* MoSi2-type Au2Al, Hg_Al center, on 1 of 9 sublattice sites: HSE12 density of states within about 0.4 eV of the Fermi level 0.208 states/eV per atom
* trigonal C4 Hf2 Nb3 Ti3 (P3m1), v_Hf^{0} center (next to 6 Hf, 3 Nb and 3 Ti), 48 atoms per supercell: MS1 density of states within about 0.4 eV of the Fermi level 0.608 states/eV per atom